* initially bare W(110), then modified (added Cl: 10.6 per nm²), recoil ejection of WCl from the surface, kick along the outward normal to the group WCl as a whole, which has 10 W-W bonds to the surface and whose W lies 2.38 Å below the highest atom, 0.85 nm² cell at 0 K: r2SCAN (remark: this method missed its lab check on differences between elements' cohesive energies) ΔE for removal of neutral WCl to infinity (all atoms frozen) 8.42 eV
* bare TiN(100) + 1.4 Cl/nm², recoil ejection of TiCl from the surface, outward momentum normal to the surface imparted to the entire TiCl moiety, attached via 5 Ti–N bonds with its Ti lying 2.35 Å beneath the topmost atom, 0.71 nm² simulation cell, 0 K: RPBE on r2SCAN geometries (remark: not checked against measurements) ΔE for removal of neutral TiCl to infinity (all atoms frozen) 7.53 eV
* monolayer of MoS<sub>2</sub> with S replaced by F at 8.6 per nm², recoil ejection of MoF from the surface, outward-normal kick to the whole MoF group incl. shared ligands, 3 Mo-S, 2 Mo-F and 2 F-Mo bonds to the surface, Mo 1.90 Å below the highest atom, 1.40 nm² cell, 0 K: RPBE on r2SCAN geometries (remark: not checked against measurements) ΔE for removal of neutral MoF to infinity (all atoms frozen) 8.41 eV
* Si(100)(2×1) with H–Si–Si–H dimers after replacement of H by I to a coverage of 3.4 × 10¹⁴ atoms/cm², recoil ejection of I from the surface, PKA: outermost I with 1 I–Si bond to the surface, direction: outward normal, cell: 1.18 nm², temperature: 0 K: r2SCAN+rVV10 on r2SCAN geometries (remark: the same calculation in r2SCAN missed its lab check on differences between elements' cohesive energies) energy to remove a neutral I atom to infinity without relaxation 3.25 eV
* F/Al(110) at a coverage of 13.3 atoms/nm², recoil ejection of F from the surface, PKA: outermost F with 1 F–Al bond to the surface, direction: outward normal, cell: 0.90 nm², temperature: 0 K: PBEsol on r2SCAN geometries (remark: the same calculation in r2SCAN missed its lab check on differences between elements' cohesive energies) energy to remove a neutral F atom to infinity without relaxation 7.26 eV
* bare wz-ZnO(10-10), recoil ejection of Zn from the surface, outward normal impulse on the zinc atom, bound to the surface via 4 oxygen neighbors and recessed 0.84 Å from the highest atom, 1.34 nm² simulation cell at 0 K: PBEsol on r2SCAN geometries (remark: not checked against measurements) energy to remove a neutral Zn atom to infinity without relaxation 7.49 eV
* reconstructed amorphous InGaZnO<sub>4</sub> with OH, plus 3.4 HCl per nm², recoil ejection of Cl from the surface, PKA: outermost Cl with 1 Cl–Zn bond to the surface, direction: outward normal, cell: 1.16 nm², temperature: 0 K: r2SCAN+rVV10 on r2SCAN geometries (remark: not checked against measurements; a learned potential made the glass) energy to remove a neutral Cl atom to infinity without relaxation 4.63 eV
* N/Cu(111) at a coverage of 1.5 atoms/nm², recoil ejection of N from the surface, topmost N, bonded to 3 Cu atoms of the slab, initial velocity along the outward normal, 0.66 nm² supercell, T = 0 K: r2SCAN (remark: this method missed its lab check on differences between elements' cohesive energies) energy to remove a neutral N atom to infinity without relaxation 3.53 eV
* F/Mo(100) at a coverage of 20.2 atoms/nm², recoil ejection of F from the surface, PKA: outermost F with 1 F–Mo bond to the surface, direction: outward normal, cell: 0.79 nm², temperature: 0 K: r2SCAN (remark: this method missed its lab check on differences between elements' cohesive energies; not converged with the k-mesh) energy to remove a neutral F atom to infinity without relaxation 5.51 eV
* rearranged form of amorphous HfO2 with F, then modified (added HF: 5.0 per nm²), recoil ejection of H from the surface, T = 0 K, cell area A = 1.19 nm², outward recoil ⊥ surface, H bound to 1 surface F, height −2.36 Å relative to the topmost atom: r2SCAN+rVV10 on r2SCAN geometries (remark: not checked against measurements; a learned potential made the glass) energy to remove a neutral H atom to infinity without relaxation 6.22 eV
* pristine AlN(10-10), recoil ejection of Al from the surface, outward normal impulse on the aluminum atom, bound to the surface via 4 nitrogen neighbors and recessed 0.76 Å from the highest atom, 0.93 nm² simulation cell at 0 K: HSE06 on r2SCAN geometries (remark: not checked against measurements) energy to remove a neutral Al atom to infinity without relaxation 13.95 eV
* 9.7 nm⁻² geminal-silanol α-quartz SiO<sub>2</sub>(0001) modified by 1.4 nm⁻² HF, recoil ejection of H2O from the surface, centre-of-mass kick of H<sub>2</sub>O away from the surface along its normal, H<sub>2</sub>O not covalently bonded, H uppermost, 1.44 nm² cell, 0 K: HSE06 on r2SCAN geometries (remark: not checked against measurements) ΔE for removal of neutral H<sub>2</sub>O to infinity (all atoms frozen) 0.65 eV
* initially bare cubic TaN(100), then modified (N replaced by 3 F: 1.3 per nm²), recoil ejection of F from the surface, PKA: outermost F with 1 F–Ta bond to the surface, direction: outward normal, cell: 0.77 nm², temperature: 0 K: PBEsol on r2SCAN geometries (remark: not checked against measurements) energy to remove a neutral F atom to infinity without relaxation 6.30 eV
* clean Si<sub>0.5</sub>Ge<sub>0.5</sub>(100)-p(2×2) surface with buckled dimers, recoil ejection of Ge from the surface, outward normal impulse on the germanium atom, bound to the surface via 3 silicon neighbors and recessed 0.05 Å from the highest atom, 1.22 nm² simulation cell at 0 K: r2SCAN+rVV10 on r2SCAN geometries (remark: not checked against measurements) energy to remove a neutral Ge atom to infinity without relaxation 5.97 eV
* initially bare β-Si3N4(10-10), then modified (added HF: 0.8 per nm²), recoil ejection of NH from the surface, outward momentum normal to the surface imparted to the entire NH moiety, attached via 2 N–Si bonds with its N lying 2.06 Å beneath the topmost atom, 1.32 nm² simulation cell, 0 K: r2SCAN+rVV10 on r2SCAN geometries (remark: not checked against measurements) ΔE for removal of neutral NH to infinity (all atoms frozen) 7.14 eV
* m-ZrO<sub>2</sub>(001) (bare, reconstructed), recoil ejection of O from the surface, topmost O, bonded to 2 Zr atoms of the slab, initial velocity along the outward normal, 1.07 nm² supercell, T = 0 K: HSE06 on r2SCAN geometries (remark: not checked against measurements) energy to remove a neutral O atom to infinity without relaxation 9.13 eV
* fluorinated bixbyite In2O3(111), with 10.1 F per nm², recoil ejection of O from the surface, outward normal impulse on the oxygen atom, bound to the surface via 4 indium neighbors and recessed 2.36 Å from the highest atom, 1.78 nm² simulation cell at 0 K: HSE06 on r2SCAN geometries (remark: not checked against measurements) energy to remove a neutral O atom to infinity without relaxation 6.58 eV
* O/Ge(100) at a coverage of 6.3 nm⁻² (substrate initially bare with p(2×2) buckled dimers), recoil ejection of GeO from the surface, kick along the outward normal to the group GeO as a whole with ligands that it shared with its neighbours, which has 1 Ge-O and 1 O-Ge bonds to the surface and whose Ge is outermost, 1.28 nm² cell at 0 K: PBEsol on r2SCAN geometries (remark: the same calculation in r2SCAN missed its lab check on differences between elements' cohesive energies) ΔE for removal of neutral GeO to infinity (all atoms frozen) 5.32 eV